DFT results

crystal; space group; case; functional; remark; result
AlMe3 adsorbed on hydroxylated α-Al2O3(0001), with 5.1 terminal OH and 5.1 bridging OH per nm²; -; coverage 0.73 per nm², intact; HSE06-D3//r2SCAN+rVV10; not checked against measurements; E_ads (vs. ½ Al2Me6) -0.94 eV
amorphous InGaZnO4 (cooled at 270 K/ps); -; "O atom (neighbours Ga at 1.87 Å (which has 4 O), In at 2.12 Å (4 O), In at 2.16 Å (5 O); 2.61 Å from the defect) at an O vacancy holding one H (charge +1; as H on metal; the missing O was bonded to 2 In, 1 Ga and 1 Zn; nearest metals Ga at 1.8 Å, In at 2.2 Å, In at 2.3 Å, Zn at 2.4 Å and In at 3.6 Å)"; LAK on r2SCAN geometries; "such values missed their lab check; a learned potential made the glass"; "¹⁷O C_Q 6.32 MHz; electric field gradient asymmetry parameter 0.17"
clean tungsten (110) surface; -; "reaction [C2H3O2]* + MoO2Cl2 → Cl* + [C2H3O2]MoO2Cl* at a full inhibitor layer of acetic acid (bound by AcOH → C2H3O2* + ½ H2; 7.4 per nm²), lateral cell area: 1.48 nm²"; r2SCAN+rVV10; an unconfirmed saddle; "r‡(Mo–O) for the reacting atoms 1.98 Å; r‡(Mo–Cl) for the reacting atoms 2.93 Å; r‡(Cl–W) for the reacting atoms 3.95 Å"
an isolated pair of neutral Os and Bi atoms; -; lowest electronic state found, relative to the separate atoms; scalar-relativistic MP2; "not checked against measurements; lacks spin-orbit coupling, which matters here"; "interaction potential at an internuclear distance of 1.2 Å 158.5 eV; interaction potential at an internuclear distance of 1.3 Å 103.4 eV; interaction potential at an internuclear distance of 1.4 Å 67.06 eV; interaction potential at an internuclear distance of 1.5 Å 42.83 eV; interaction potential at an internuclear distance of 1.8 Å 9.410 eV; interaction potential at an internuclear distance of 2 Å 1.264 eV"
Cl-covered GaAs(110) at a coverage of 11.8 Cl atoms/nm², starting from the clean surface; -; removal of one surface atom as AsCl3(g), lateral cell area of 1.35 nm²; r2SCAN+rVV10; "not checked against measurements; a rebuilt layer, which a real surface needn't reach; an upper bound"; energy required for removal at the least strongly held site found, any ligands being taken from the surface 1.89 eV
non-crystalline In–Ga–Zn oxide with [In]:[Ga]:[Zn] = 1:3:2; -; "O atom (bonded to 1 In and 2 Zn; 4.00 Å from the defect) at interstitial H (charge +1; as a hydroxyl; nearest metals Ga at 2.5 Å, In at 2.6 Å, Zn at 2.7 Å, Ga at 2.9 Å and Ga at 3.3 Å)"; r2SCAN; "such values missed their lab check; a learned potential made the glass"; "¹⁷O C_Q 4.46 MHz; electric field gradient asymmetry parameter 0.27"
cubic STO; Pm-3m; Ti-site W; r2SCAN with HSE06 band edges; a further charge may be stable; "most positive thermodynamically stable charge state 2 e; lowest stable charge state q 0.00 e"
P + Br system (two neutral atoms in free space); -; lowest-lying state found, central collision (b = 0), energy in the centre-of-mass frame; scalar-relativistic CCSD(T); not checked against measurements; "apsis of the collision at 1 eV 1.711 Å; apsis of the collision at 3 eV 1.638 Å; apsis of the collision at 10 eV 1.484 Å; apsis of the collision at 30 eV 1.280 Å; apsis of the collision at 100 eV 1.001 Å; apsis of the collision at 300 eV 0.736 Å"
Cl substituting for W at the coincidence interface of tetragonal WSi2(110) with Si-terminated 3C-SiC(111); -; A = 0.71 nm² per solute, coincidence lattice of 4:9 surface meshes, azimuthal rotation 0.2°, SiC strained by -1.7% and -2.5%; PBEsol; "the same calculation in r2SCAN missed its lab check; an idealized interface, with no sites tried inside the SiC; includes a transfer of charge that parted faces wouldn't have"; ΔW_sep per solute atom (Rice-Wang), solute on the SiC fracture surface, negative for embrittlement -4.31 eV
C2H2 adsorbed on a free monolayer of MoS2; -; coverage 0.72 per nm², intact; ωB97M-V//r2SCAN+rVV10; not checked against measurements; binding energy to the surface (negative if bound) -0.18 eV
Ru(CO)2(N2) → Ru(CO)2 + N2 (gas phase); -; -; PBE0-D3(BJ)//ωB97X-D3(BJ); not checked against measurements; ΔE_diss(0 K) 0.91 eV
polar orthorhombic (Pca21) Hf0.5Zr0.5O2 with Zn on 3.12% of the cation sites and compensating vacancies on 1.56% of the O sites; -; stress-free, one quasi-random Zr16Hf15ZnO63 cell, single domain, axis 1 the long one and 3 along the polarization as counted from fluorite; LDA; not checked against measurements; "elastic constant C44 83 GPa; elastic constant C55 86 GPa; elastic constant C66 123 GPa"
non-crystalline In–Ga–Zn oxide with [In]:[Ga]:[Zn] = 3:1:2; -; O atom (bonded to 1 In, 1 Ga and 1 Zn at 1.80 to 2.04 Å), melt-quench model no. 7, without defects; HSE06 on r2SCAN geometries; "such values missed their lab check; a learned potential made the glass"; ¹⁷O C_Q 5.70 MHz
Br⁻ production by DEA to gas-phase WO2Br2 with WO2Br as the neutral fragment; -; -; B2GP-PLYP-D3(BJ)//ωB97X-D3(BJ); not checked against measurements; thermochemical onset at 0 K 0.92 eV
gas-phase reaction Ru(CO)4(NMe3) → Ru(CO)3(NMe3) + CO; -; -; a collision-limit estimate on CCSD(T)//PBE0-D3(BJ); not checked against measurements; "upper-bound log10 k(p→∞) at 200 °C, with k in s⁻¹ 7.2; upper-bound log10 k(p→∞) at 300 °C, with k in s⁻¹ 9.2; upper-bound log10 k(p→∞) at 400 °C, with k in s⁻¹ 10.6"
beta-gallium(III) oxide; C2/m; vacancy-Ge pair (V(O)–Ge(Ga)), ground-state structure at each charge state q; HSE06; not checked against measurements; "ΔEf (q = +1, EF = E_VBM) at a hydrostatic volume change ΔV/V0 = -1.5% -55 meV; ΔEf (q = +1, EF = E_VBM) at a hydrostatic volume change ΔV/V0 = +1.5% 45 meV; E_form(ε_biax = -2%) − E_form(ε_biax = 0), (001) plane, q = +1, EF = EV -174 meV; E_form(ε_biax = +2%) − E_form(ε_biax = 0), (001) plane, q = +1, EF = EV 222 meV; change in defect formation energy at -1% strain under uniaxial stress along [100], charge state +1, Fermi level at the VBM 54 meV; change in defect formation energy at +1% strain under uniaxial stress along [100], charge state +1, Fermi level at the VBM -59 meV"
amorphous SiO2 with 4.1 OH per nm²; -; "MoO2Cl2 adsorbed on a full inhibitor layer of aniline (bound by aniline + OH* → C6H6N* + H2O; 3.4 per nm²), 1.45 nm² cell, gas at 10 Pa"; transition-state theory on rev-vdW-DF2//r2SCAN+rVV10; "not checked against measurements; one patch of a glass that a learned potential made; the slab has a lower form; with estimated vibrations"; log10 of the equilibrium fractional coverage by the intact molecule at 400 °C, ignoring reactions -9.6
MgAg2Zn; Fm-3m; r2SCAN structure; PBEsol + Boltzmann transport with a constant mean free path; the same calculation in r2SCAN missed its lab check; ordinary RH at 295 K (low-field limit, negative if electron-like) 0.538 ×10⁻¹⁰ m³/C
otherwise adsorbate-free Ge(001)-2×1 at −1.5% in-plane strain; -; reaction Cl* + H* → HCl(g) (recombinative desorption) at the two atoms of one dimer (Ge-Cl and Ge-H), 2.48 nm² slab cell; rev-vdW-DF2//r2SCAN+rVV10; r2SCAN+rVV10 missed its lab check on barriers; "activation energy barrier (Ea) 1.39 eV; activation energy of the reverse reaction starting from the adsorbed products 0.07 eV; overall barrier height, largest energy difference between any state and a later, higher one, counting desorption 1.56 eV"
polar dissociation of an isolated SiHBr2 molecule to SiHBr⁺ and Br⁻ by electron impact; -; -; B2GP-PLYP-D3(BJ)//ωB97X-D3(BJ); not checked against measurements; thermochemical onset at 0 K 8.32 eV
indium-doped ZrO2 in the polar Pca2_1 phase, In on 6.25% of cation sites with compensating V_O on 1.56% of O sites; -; (111) film, εxx = εyy = -2%, single SQS cell (Zr30In2O63); r2SCAN+rVV10; -; "effective coordination number around In 6.3; average length of bonds to In 2.175 Å; effective coordination number around Zr 6.7; average length of bonds to Zr 2.131 Å; effective coordination number around O 3.4; average length of bonds to O 2.132 Å"
cubic indium(III) oxide; -; In-site Zn, charge +1, spin 1, on the In site with 6 O at a mean 2.19 Å, about C2 symmetry, nucleus: In with 6 O at 2.15 to 2.26 Å, 2.26 Å from the atom with the most spin, mean of 2 alike; r2SCAN on HSE06 geometries; a lower, rearranged state exists; "¹¹⁵In nuclear quadrupole coupling constant 155 MHz; spin-up minus spin-down electron count in the atom's Voronoi cell -0.005 electrons"
gas-phase reaction Ti(SiMe3)(NMe2)3 → Ti(NMe2)3 + SiMe3; -; -; a collision-limit estimate on PBE0-D3(BJ); not checked against measurements; "upper-bound log10 k(p→∞) at 200 °C, with k in s⁻¹ -4.6; upper-bound log10 k(p→∞) at 300 °C, with k in s⁻¹ -0.3; upper-bound log10 k(p→∞) at 400 °C, with k in s⁻¹ 2.6"
gaseous N2H; -; name: diazenyl radical; ωB97M-V//ωB97X-D3(BJ); -; "N 2p component of the MO emptied upon vertical ionization 82 %; H 1s component of the MO emptied upon vertical ionization 10 %; N 2s component of the MO emptied upon vertical ionization 6 %; r.m.s. radius of the orbital that loses an electron on vertical ionisation 1.2 Å"
H + Ca system (two neutral atoms in free space); -; lowest state found, referenced to the free atoms; scalar-relativistic Hartree-Fock; not checked against measurements; "interaction potential at an internuclear distance of 1.2 Å 4.038 eV; interaction potential at an internuclear distance of 1.3 Å 2.335 eV; interaction potential at an internuclear distance of 1.4 Å 1.058 eV; interaction potential at an internuclear distance of 1.5 Å 0.122 eV"
non-crystalline In–Ga–Zn oxide with [In]:[Ga]:[Zn] = 5:1:6; -; "In atom (neighbours O at 2.11, 2.14, 2.16, 2.20, 2.26 and 2.28 Å; nearest metal Zn at 2.90 Å; 5.02 Å from the defect) at an O vacancy (charge +1; the missing O was bonded to 1 In, 1 Ga and 1 Zn; nearest metals Zn at 1.7 Å, Ga at 1.9 Å, In at 2.7 Å, Zn at 3.3 Å and Zn at 3.3 Å)"; LAK on r2SCAN geometries; "not checked against measurements; a learned potential made the glass; it may ionize in a larger cell; the isotropic part lacks core polarization; this form is never the stable one in HSE06"; "isotropic hyperfine constant A_iso of ¹¹⁵In 86.4 MHz; ¹¹⁵In hyperfine interaction along the principal axis of weakest coupling 82.1 MHz; principal ¹¹⁵In hyperfine coupling constant of intermediate magnitude 82.4 MHz; principal value of A(¹¹⁵In) with the largest magnitude 94.7 MHz"
loss of one H from SiH3OC(CH3)(CHC(CH3)(O))* to form SiH2OC(CH3)(CHC(CH3)(O))* and H* on iridium (111); -; -; rev-vdW-DF2; "not checked against measurements; a lower, chelated state may have been missed; a pose with a barely broken bond is lower"; energy change of the surface reaction, each species adsorbed on its own -1.75 eV
gaseous Mn(MeCp)(CO)⁺; -; cation of: carbonyl(methylcyclopentadienyl)manganese; ωB97M-V//ωB97X-D3(BJ); -; ground state multiplicity M 6
amorphous Si2N2O with 1.7 NH2, 3.4 OH and 3.4 NH per nm²; -; reaction MoF6 → MoF5* + F* (opening one of the surface's Si-N bonds), 1.18 nm² cell, gas at 10 Pa; transition-state theory on optB88-vdW//r2SCAN+rVV10; "r2SCAN+rVV10 missed its lab check on sticking probabilities; a higher saddle may lie on the way; includes a surface proton's move; its edge-sharing tetrahedra may be unusually reactive; one patch of a glass that a learned potential made; the slab has a lower form; with estimated vibrations"; log10(k/s⁻¹) from the adsorbed state at 250 °C -1.1
polar orthorhombic (Pca21) HfO2 with Si on 6.25% of the cation sites, with the dopants filling adjacent cation planes in turn, normal to the polar phase's c axis; -; stress-free, Hf30Si2O64 cell; PBEsol; "not checked against measurements; uncertain, as one strain is very soft"; "B_VRH 198 GPa; Hill-averaged shear modulus 91 GPa"
the reactant complex of the gas-phase protolysis BCl3 + CH3CH(CH3)OH → BCl2OCH(CH3)2 + HCl; -; singlet; PBE0-D3(BJ)//ωB97X-D3(BJ); not checked against measurements; H − H(separated reactants) at 298 K -57.4 kJ mol⁻¹
an N dangling bond (backed by three Ga) near the interface of Si3N4 on the polar faces of GaN; -; 1.0 Å into the GaN from interface 2, the N face, (000-1), of GaN against Si3N4, total charge +1, reaction: N-H + H on an anion → bare N + H2; HSE06; "one path at one site in one model; the bonds that change differ from those named; the H2 is bound to the site; a doubtful saddle; no saddle lies above both ends; more than one step, with one saddle converged; a lower spin state wasn't relaxed; not checked against measurements"; transition state (TS) energy with the zero set at the non-interacting neutral dangling bond, gas-phase H2 and GaN valence-band-edge hole -0.61 eV